Calculated properties

HSE06@PBE predicts that monoclinic SbSeS [C2/m] has a computed band gap of 1.2 eV.
DFT (PBE) predicts that NbAl5 [R-3c] has a computed band gap of 0.0 eV.
optB88-vdW gives tetragonal HfTiO4 [P-42_1m] (+2.25% shear deformation between [100] and [001]) a computed band gap of 2.2 eV. In the lab, HfTiO4 (orthorhombic, Pbcn) shows an optical gap of 3.42 eV (film, annealed, indirect allowed transition, XPS Hf:Ti 0.38:0.62, optical absorption).
DFT (LDA) predicts that monoclinic PtPd3SiGe3 [Pm] ((001)-plane biaxial strain: +2%) has a computed band gap of 0.0 eV.
AM05 gives ThNiSn [F-43m] a computed band gap of 0.2 eV.
DFT (PBEsol) predicts that tetragonal Na4BaS2Cl2 [P4/mmm] has a computed band gap of 2.2 eV.
GLLB-SC predicts that In3GaN4 [C2/m] has a computed band gap of 0.8 eV.
HSE06@PBE gives orthorhombic BaSrZr2O6 [Amm2] ((100)-plane biaxial strain: +1.5%) a computed band gap of 5.2 eV.
WC predicts that monoclinic InGa2Al3As6 [Cm] ((001)-plane biaxial strain: -0.5%) has a computed band gap of 0.7 eV.
DFT (LDA) gives trigonal AuSbSeTe [P3m1] a computed band gap of 0.0 eV.
DFT (LDA) predicts that marcasite-type OsP2 [Pnnm] has a computed band gap of 0.8 eV. Experimentally, it has an optical gap of 1.2 eV (ceramic, 298 K, diffuse reflectance).
LAK gives WMo3S8 [P-6m2] (+0.5% biaxial strain in the (0001) plane) a computed band gap of 0.9 eV.
DFT (LDA) predicts that tetragonal NaAuF4 [I4/mcm] has a computed band gap of 1.9 eV.
vdW-DF predicts that rhombohedral MoRu11 [R32] (under uniaxial strain of +0.5% in the [1-100] direction) has a computed band gap of 0.0 eV.
DFT (PBE) predicts that Cs2NaLuCl6 [Fm-3m] (on the lattice of Cs2NaLaCl6) has a computed band gap of 5.0 eV.
r2SCAN+D3(BJ) predicts that wurtzite GaAs [P63mc] has a computed band gap of 1.1 eV. In the lab, GaAs (phase not stated) shows a band gap of 1.43 eV (E0 gap).
HSE06@PBE predicts that spinel MgIn2O4 [Fd-3m] has a computed band gap of 3.3 eV.
DFT (PBEsol) predicts that Ru3Co2Ga5 [R-3m] (-1.5% biaxial strain in the (0001) plane) has a computed band gap of 0.0 eV.
DFT (PBEsol) predicts that trigonal Ti3Nb3Al2C4 [P-3m1] ((0001)-plane biaxial strain: +1%) has a computed band gap of 0.0 eV.
HSE06@PBE gives Li2NbBiO6 [R3] (+1.2% biaxial strain in the (0001) plane) a computed band gap of 2.7 eV.
r2SCANh predicts that Hf3SnO8 [C2/c] has a computed band gap of 5.5 eV.
PBE0@PBE predicts that orthorhombic HgZn3Se2Te2 [Pmm2] (under uniaxial strain of +1% in the [100] direction) has a computed band gap of 1.9 eV.
GW (G0W0 from PBE) gives 2H-SnS2 [P-3m1] (+5.4% shear deformation between [1-100] and [0001]) a computed band gap of 1.9 eV. Experimentally, SnS2 (P-3m1) has a band gap of 2.1 eV (n-type).
RPBE predicts that orthorhombic ZrTiSi2 [Pmmm] has a computed band gap of 0.0 eV.